{"compound": "orthorhombic ZrIrP", "space_group": "Pnma", "system": "boron replacing phosphorus (BP), 1 in 8", "method": "HSE06", "energy of substitution [eV]": 1.51}